Calculated properties

Task: estimate the r2SCAN meta-GGA result for InGaZnO4 (R3m) with Hf on 11.1% of the Zn sites (1.4×10²¹ cm⁻³) (crystal with Ga and Zn in separate layers, periodic array of neutral dopants, at the undoped r2SCAN lattice, no spin-orbit coupling) (remark: not checked against measurements).
Answer: Fermi level above the conduction band edge 1.835 eV

Task: estimate the LAK on r2SCAN geometries result for Si (Fd-3m) with Sb on 0.463% of the Si sites (2.3×10²⁰ cm⁻³) (periodic array of neutral dopants, at the undoped r2SCAN lattice, no spin-orbit coupling) (remark: not checked against measurements).
Answer: Fermi level above the conduction band edge (undoped host with as many electrons in jellium) 0.115 eV

Q: What does HSE06 on r2SCAN geometries give for In2O3 (Ia-3) with W on 3.12% of the In sites (9.5×10²⁰ cm⁻³) (periodic array of neutral dopants, site beside 6 O, at the undoped r2SCAN lattice, site symmetry 2, no spin-orbit coupling) (remark: not checked against measurements; another form is close in energy, and other methods may prefer it)?
A: The Fermi level above the conduction band edge (undoped host with as many electrons in jellium) is 1.230 eV.

Q: What does r2SCAN meta-GGA give for InGaZnO<sub>4</sub>:Si (R3m, 25% substitution on the Zn site, [Si] = 3.1×10²¹ cm⁻³) (crystal with Ga and Zn in separate layers, periodic array of neutral dopants, at the undoped r2SCAN lattice, no spin-orbit coupling) (remark: not checked against measurements)?
A: The Fermi level above the conduction band edge (undoped host with as many electrons in jellium) is 2.722 eV.

Task: estimate the r2SCAN meta-GGA result for SnO2 (P42/mnm) with Cl on 3.12% of the O sites (1.7×10²¹ cm⁻³) (periodic array of neutral dopants, at the undoped r2SCAN lattice, site symmetry mm2, no spin-orbit coupling) (remark: not checked against measurements; another form is close in energy, and other methods may prefer it).
Answer: Fermi level above the conduction band edge 1.547 eV

Task: estimate the LAK on r2SCAN geometries result for SnO<sub>2</sub> (P42/mnm) heavily doped with H to 1.1×10²¹ cm⁻³ (2.08% substitution of O) (periodic array of neutral dopants, at the undoped r2SCAN lattice, no spin-orbit coupling) (remark: not checked against measurements).
Answer: Fermi level above the conduction band edge (undoped host with as many electrons in jellium) 1.253 eV

Task: estimate the LAK on r2SCAN geometries result for β-phase Ga<sub>2</sub>O<sub>3</sub> (C2/m) doped on O sites to H/(H + O) = 1.11 at.% (6.3×10²⁰ H atoms/cm³) (periodic array of neutral dopants, site beside 3 Ga (1 of them tetrahedral), at the undoped r2SCAN lattice, site symmetry m, no spin-orbit coupling) (remark: not checked against measurements; another form is close in energy, and other methods may prefer it).
Answer: Fermi level above the conduction band edge 0.764 eV

Q: What does HSE06 on r2SCAN geometries give for In2O3 (Ia-3) with Ti on 3.12% of the In sites (9.5×10²⁰ cm⁻³) (periodic array of neutral dopants, site beside 6 O, at the undoped r2SCAN lattice, site symmetry 2, no spin-orbit coupling) (remark: not checked against measurements; another form is close in energy, and other methods may prefer it)?
A: The Fermi level above the conduction band edge is 1.177 eV.

Task: estimate the LAK on r2SCAN geometries result for ZnO (P63mc) with F on 6.25% of the O sites (2.6×10²¹ cm⁻³) (periodic array of neutral dopants, at the undoped r2SCAN lattice, no spin-orbit coupling) (remark: not checked against measurements).
Answer: Fermi level above the conduction band edge (undoped host with as many electrons in rigid bands) 1.737 eV and density of states at the Fermi level (undoped host with as many electrons in rigid bands) 3.3e+21 per eV per cm³

Task: estimate the HSE06 on r2SCAN geometries result for diamond-cubic Si (Fd-3m) with 3.12% of its atoms replaced by Bi (1.5×10²¹ cm⁻³) (periodic array of neutral dopants, at the undoped r2SCAN lattice, no spin-orbit coupling) (remark: not checked against measurements).
Answer: Fermi level above the conduction band edge (undoped host with as many electrons in jellium) 0.363 eV

Q: What does HSE06 on r2SCAN geometries give for In-site-doped InAs (F-43m) with 5.6×10²⁰ Sn atoms per cm³ (3.12% of that sublattice) (periodic array of neutral dopants, at the undoped r2SCAN+rVV10 lattice, no spin-orbit coupling) (remark: not checked against measurements; the sampled k-points may miss some valleys)?
A: The Fermi level above the conduction band edge (undoped host with as many electrons in jellium) is 1.378 eV.

Q: What does LAK on r2SCAN geometries give for InGaZnO<sub>4</sub>:Hf (R3m, 25% substitution on the In site, [Hf] = 3.1×10²¹ cm⁻³) (crystal with Ga and Zn in separate layers, periodic array of neutral dopants, at the undoped r2SCAN lattice, no spin-orbit coupling) (remark: not checked against measurements)?
A: The Fermi level above the conduction band edge (undoped host with as many electrons in jellium) is 1.961 eV.